DFT results

Y₃ZrN₄ [#65] by r²SCAN => ε″ (interband, 0.5 eV) 0.21, ε″ (interband, 0.75 eV) 0.08, ε″ (interband, 1 eV) 2.4, ε″ (interband, 1.25 eV) 0.73, ε″ (interband, 1.5 eV) 0.34, ε″ (interband, 2 eV) 0.16
Zn₃P₂S₈ [#118] by r²SCAN => shear modulus 22.3 GPa, Young's modulus (Y) 56.6 GPa, Poisson's ratio ν 0.27, theoretical density 3.06 g/cm³, incompressibility K 40.1 GPa, universal anisotropic index 1.3
Ba6TeSe4 [Cmcm] by r2SCAN+rVV10 => selenium 4p occupation number per atom 5.4, occupied Se 4p band center relative to the Fermi level -3.67 eV
CsZnBe₂F₈ [#148] by HSE06 => computed energy band gap 0.56 eV
ikaite (CaCO₃·6H₂O) by r2SCAN+rVV10 shifted to the HSE06 gap => n∞ 1.53, high-frequency dielectric constant ε∞ 2.34, n(589 nm) 1.54, optical anisotropy Δn in the long-wavelength limit 0.092, optical birefringence at 589 nm 0.096, Abbe number 78; vs lab value: refractive index 1.535 (monoclinic, at 589 nm, middle principal value)
KTl₂AsBr₆ [#148] by r2SCAN+rVV10 => ΔE_hull 46 meV/atom, cohesive energy 2.69 eV per atom, theoretical density 4.88 g/cm³, ΔHf (incl. SOC) -0.895 eV per atom
Ca₃La₃Pd₄ [#38] by r²SCAN => CIE L* 78, redness (a*) 0.00, b* 9, CIELAB chroma C* 9
monoclinic potassium hexabromotellurate(IV) by r2SCAN+rVV10 => distance between the nearest tellurium and bromine atoms 2.71 Å, distance between the nearest potassium and bromine atoms 3.29 Å